DFT results

RPBE ΔSCF on r²SCAN+rVV10 geometries run on bare TiN(100), C atom (in C9H17N2Zr; bonded to 3 H and N; one of 4 alike) of the adsorbed product of the step ZrCp(NMe2)3 → Zr(C5H5)(NMe2)2* + NMe2*, coverage 0.86 per nm² (remark: not checked against measurements; the program warned about the relaxation's electronic state; the product may have lower forms; the hole is probably overscreened in this small cell) finished: C 1s XPS chemical shift vs. C bonded to 3 H and N in gas-phase CpZr[N(CH3)2]3 (adsorbate-free surface work function added) = -1.75 eV
r²SCAN ΔSCF on r²SCAN+rVV10 geometries run on hydroxylated monoclinic HfO2(-111), with 2.3 terminal OH and 2.3 bridging OH per nm², C atom (bonded to 3 H and O; C-O 1.39 Å) of intact adsorbed Ti(OMe)4, coverage 0.76 per nm² (remark: not checked against measurements; a bond of the surface opens) finished: core-level C 1s binding-energy shift (relative to C bonded to 3 H and O in gaseous Ti(OMe)4) = 0.70 eV, initial-state part of the C 1s shift (relative to C bonded to 3 H and O in gaseous Ti(OMe)4) = 1.60 eV, final-state (screening) part of the C 1s shift (relative to C bonded to 3 H and O in gaseous Ti(OMe)4) = -0.90 eV
r²SCAN ΔSCF on HSE06 geometries run on SiO₂ on (11̄00) 4H-SiC, added C atom (bonded to 4 C at 1.66 to 1.73 Å; 2.0 Å into the 4H-SiC from the interface) at C on Si's site (charge 0; 2.0 Å into the 4H-SiC from the interface) in a stack (remark: atoms' shifts narrowly missed their lab check; one small model of the interface) finished: shift in the carbon 1s core-electron binding energy from its mean inside the pristine 4H-SiC = 3.65 eV
PBEsol ΔSCF on r²SCAN+rVV10 geometries run on H-covered Ru(0001) (θ = 1 ML, fcc sites), C atom (in a molecule with no bond to the surface; bonded to 2 H, C and Al; one of 3 alike) of intact adsorbed AlEt3, coverage 0.99 per nm² (remark: not checked against measurements) finished: core-level C 1s binding-energy shift (relative to C bonded to 2 H, C and Al in gaseous AlEt3, after adding the adsorbate-free surface's work function) = -1.56 eV